{"compound": "hydroxylated α-cristobalite SiO₂(101) (single silanols, 4.9 OH/nm²)", "system": "band of the antisymmetric C-H stretch of CH3 bonded to C (4 modes per cell) at the reacting site after the step O-SiMe3* + SiH2(NEt2)2 → O-SiH2(NEt2)* + SiMe3(NEt2) (earlier: SiMe3(NMe2) binds at O-H and loses NMe2 as HNMe2), 1.6 nm² cell", "method": "DFT (PBEsol)", "remark": "the product may have lower forms", "average length of the stretching bonds [Å]": 1.103}